Computed values

Crystal & Space group & Method & Result & lab value \\
\hline
NbO₄Si & I4₁/amd & hybrid DFT (HSE06) & calculated smallest direct gap 2.58 eV & - \\
Ti2Sn3O10 & P42/mnm & hybrid DFT (HSE06) & calculated smallest direct gap 3.77 eV; calculated band gap including spin-orbit coupling 3.77 eV & - \\
Sr3Ga2O6 & R3c & HSEsol & calculated smallest direct gap 4.69 eV; calculated band gap including spin-orbit coupling 4.69 eV; calculated density 4.83 g cm⁻³; ΔE vs. competing phases 19 meV per atom & - \\
Na₅O₄Y & Pbca & hybrid DFT (HSE06) & calculated smallest direct gap 3.89 eV & - \\
AsBiS₃ & Pnma & hybrid DFT (HSE06) & calculated smallest direct gap 1.62 eV; calculated band gap including spin-orbit coupling 1.52 eV & - \\
RbBC₄N₄ (rubidium tetracyanoborate) & I4₁/a & hybrid DFT (HSE06) & calculated smallest direct gap 7.79 eV; calculated band gap including spin-orbit coupling 7.75 eV & - \\
2H-zinc sulfide & - & hybrid DFT (HSE06) & calculated smallest direct gap 3.35 eV; calculated density 4.05 g cm⁻³; ΔE vs. competing phases -602 meV per atom & band gap = 3.91 eV (2H, 2 K, gap at Gamma), density = 4.09 g/cm³ (wurtzite 2H, X-ray density) \\
TlYTe4 & P4/nbm & hybrid DFT (HSE06) & calculated smallest direct gap 1.61 eV; calculated band gap including spin-orbit coupling 0.45 eV & - \\
CdIn2GeN4 & I-42m & r2SCANh & calculated smallest direct gap 1.08 eV; calculated band gap including spin-orbit coupling 1.08 eV; calculated density 6.89 g cm⁻³ & - \\
Cs₂Cu₃F₁₀Ni & P1̄ & r2SCAN+U & calculated smallest direct gap 2.71 eV & - \\
Rb₂SeTe₂Ti & Cmc2₁ & r2SCAN+rVV10 & calculated smallest direct gap 0.77 eV; calculated band gap including spin-orbit coupling 0.74 eV & - \\
ordered CdTe₀.₂₅S₀.₇₅ & P4̄3m & HSE06+D3 & calculated smallest direct gap 1.69 eV; calculated band gap including spin-orbit coupling 1.56 eV; calculated density 5.26 g cm⁻³; ΔE vs. competing phases 32 meV per atom & - \\
AgAsIn₂Se₂ & I4̄m2 & hybrid DFT (HSE06) & calculated smallest direct gap 0.54 eV & - \\
GeSb₂Se₄ & R3m & HSE06+D3 & calculated smallest direct gap 0.29 eV; calculated band gap including spin-orbit coupling 0.00 eV; calculated density 6.00 g cm⁻³; ΔE vs. competing phases 40 meV per atom & - \\
PdIn7Se20 & P1 & hybrid DFT (HSE06) & calculated smallest direct gap 1.16 eV & - \\
Ga₃In₂P₃S₃ & Pmm2 & hybrid DFT (HSE06) & calculated smallest direct gap 2.16 eV; calculated band gap including spin-orbit coupling 2.16 eV & - \\